First-principles data

Calculations on Cd5ZnSe2Te4 (P3m1) with PET-OMAD-S (machine-learned potential) yield a K0 of 44 GPa. With SOGGA11, we obtain for orthorhombic ZnGeN2 ((001)-plane biaxial strain: +2.25%) a strain energy of 12.38 meV atom⁻¹ and a half-trace of the in-plane stress tensor (compression negative) of 7.837 GPa. With LDA, we obtain for CuAgHgSnSe2Te2 (C2) ((010)-plane biaxial strain: -0.8%) a DOS within ~0.2 eV of EF of 0.115 states/eV per atom. Calculations on Mg3NCl2I (Pm) with LDA (remark: doubtful: it includes the strain energy of another functional's geometry) yield an E_form of -1.43 eV/atom. With HSEsol, we obtain for SnP3 (Pmm2) (lattice parameters set to SnAs3 values) a lowest ω_opt(Γ) (< 0 if imaginary) of -269.1 cm-1. Calculations on BaPb3Sb2O (I4mm) with r²SCAN yield a mean atomic volume of 30.3 Å3/atom. Calculations on ordered Ge0.5Si0.5O2 (C2221) with PBEsol (remark: without LO-TO splitting) yield an ω_max(Γ) of 1089 cm-1. Calculations on K2HgSiSe4 (I-42m) with PBEsol (remark: doubtful) yield an electron band mass of 0.51 m_e. With r²SCAN, we obtain for Ag3Au3O4 (R-3m) a DOS within ~0.2 eV of EF of 0.690 states/eV per atom. Calculations on Er2Ni2Sn (Immm) with SevenNet-l3i5 (machine-learned potential) (remark: not the ground state) yield a K0 of 92 GPa. With PBEsol, we obtain for RbKAu4P2 (I-4) a mean atomic volume of 30.5 Å3/atom. With mBEEF, we obtain for LiMgTeI (P3m1) an E_form of -1.16 eV/atom. With r²SCAN, we obtain for BaYSe2F (P4/mmm) ((001)-plane biaxial strain: -1%) a mean atomic volume of 26.7 Å3/atom. With r²SCAN, we obtain for Al2B5N6P (R3m) (+3% biaxial strain in the (0001) plane, other dimensions held) a lowest ω_opt(Γ) (< 0 if imaginary) of 116.7 cm-1. With optB88-vdW, we obtain for NbHfC (P3m1) a DOS within ~0.2 eV of EF of 0.988 states/eV per atom and a mean Fermi velocity ⟨vF⟩ of 2.783 10⁵ m/s. With LDA, we obtain for Mg3BN3 (P4/mmm) an E_form of -1.05 eV/atom.